Nb₄TiTe₈ (No. 194), (10-10) face / r2SCAN+rVV10 / WF: 4.54 eV
LaCs₂F₅ (No. 62) / PBE0 / calculated band gap: 9.25 eV
Ti₅O₈ (No. 63), double counting: following, bands: r2scan, kelvin: 600 / r2SCAN+DMFT at 600 K, paramagnetic / DMFT band gap in the paramagnetic phase: 0.0 eV / maximum persistent local magnetic moment along one axis in the paramagnetic state (DMFT): 0.98 μ_B / max. local √⟨m_z²⟩ (DMFT): 1.42 μ_B
AuZnF₃ (No. 61) / r²SCAN / magnetic moment per atom: 0.00 μ_B/atom
Al₂SrBa₂N₄ (No. 52) / r²SCAN / average volume per atom: 17.0 Å³/atom
Al₈Ni₈Mg₁₇SiO₁₇ (No. 123) / r²SCAN / magnetic moment per atom: 0.00 μ_B/atom
Tl4Ag2Hg5Te8 (P-1) / r2SCAN+rVV10 / average volume per atom: 30.9 Å³/atom
Fe3Ni2Cu3 (P4/mmm) / r²SCAN / density: 8.66 g/cc / energy above the convex hull of competing phases: 38 meV atom⁻¹ / atomization energy per atom: 4.39 eV per atom / density of states at the Fermi level: 0.54 per eV per atom
IrOsW (No. 141) / GGA-PBEsol / average volume per atom: 14.5 Å³/atom
antiperovskite Mn3AgN (Pm-3m) / r²SCAN / compression modulus: 132 GPa
SrTiCu (Cmcm) / r²SCAN / average volume per atom: 28.1 Å³/atom
TaCuO₃ (No. 167) / r2SCAN+U+rVV10 / compression modulus: 231 GPa
PoTeSe (No. 31) / rev-vdW-DF2 / density: 6.55 g/cc / energy above the convex hull of competing phases: 65 meV atom⁻¹
Fe₃Lu (No. 166) / r²SCAN / density: 9.45 g/cc / energy above the convex hull of competing phases: 23 meV atom⁻¹ / atomization energy per atom: 4.63 eV per atom / density of states at the Fermi level: 0.51 per eV per atom
Bi₆Sr₄O₁₉ (No. 197) / r2SCAN+rVV10 / density: 7.10 g/cc / energy above the convex hull of competing phases: 72 meV atom⁻¹ / atomization energy per atom: 4.31 eV per atom
TaAl₂ZnS₆ (No. 1) / r2SCAN+rVV10 / ΔHf: -1.19 eV per atom